DFT results

compound & symmetry & case & functional & remark & result \\
\hline
monoclinic PdNi$_{5}$ & No. 12 & cobalt substitutional on nickel (next to 9 Ni and 3 Pd), 1 out of 30 & DFT-PBEsol & - & substitution energy 0.0 eV \\
alpha-Co & No. 194 & substitutional palladium, 1 out of 36 & DFT (r2SCAN) & doubtful: it includes the strain energy of another functional's geometry & substitution energy 0.3 eV \\
rhombohedral FePd & No. 166 & neutral iron vacancy defect, 32-atom host supercell, Fe-rich regime & DFT-PBEsol & - & E$_{form}$ 1.5 eV \\
hexagonal VB$_{2}$ & - & carbon substitutional on boron, 1 out of 16 & DFT-PBE & - & density of states N(E) averaged over approximately E$_{F}$ ± 0.4 eV 0.428 states/eV per atom \\
rhombohedral CdZnSeTe & No. 160 & neutral cadmium-on-tellurium antisite defect, supercell size: 28 atoms & DFT-PBE & doubtful: the moment doesn't fit the electron count, so bands are partly filled on this k-mesh & net spin magnetic moment per cell 1.778 μB; maximum local spin moment 0.138 μB \\
cubic Nb$_{6}$AlSn & No. 200 & - & DFT-PBEsol & - & density of states N(E) averaged over approximately E$_{F}$ ± 0.4 eV 1.190 states/eV per atom; highest Γ-point phonon frequency of the simulation cell 282.0 cm^-1 \\
ScRh3B & Pm-3m & C substituting for B, 25% C & DFT (r2SCAN) & - & a 4.090 Å; mean distance between the dopant and its 6 nearest neighbours 2.021 Å; atomic volume change ΔΩ/Ω$_{0}$ -0.420 % \\
In2Te3 & R-3m & - & DFT (LDA) & - & density of states N(E) averaged over approximately E$_{F}$ ± 0.2 eV 0.294 states/eV per atom \\
tetragonal LaFe$_{2}$P$_{2}$ (101) surface & No. 139 & film 10.7 angstroms in thickness & DFT-PBEsol & doubtful & E$_{vac}$ − E$_{F}$ 4.6 eV \\
trigonal Cs$_{3}$SnPb$_{2}$Br$_{9}$ & No. 164 & - & DFT-PBEsol & - & mass per unit volume 4.610 g/cc; mean nearest-neighbor separation 3.144 Å; a 8.246 Å; lattice parameter c 10.10 Å; average nearest-neighbor distance around Pb (CN = 6) 2.935 Å; average nearest-neighbor distance around Sn (CN = 6) 2.877 Å \\
rhombohedral Al$_{4}$P$_{3}$As (11$\bar{2}$0) surface & No. 160 & film 5.9 angstroms in thickness & DFT (LDA) & doubtful: it includes the strain energy of another functional's geometry & E$_{surf}$ 1.1 J/m2 \\
MnAlGe & - & (100) slab, ≈10 Å thick, Mn → Na substitution at the outermost Mn sites & PBE+rVV10L & - & net spin moment 0.5 Bohr magnetons per atom \\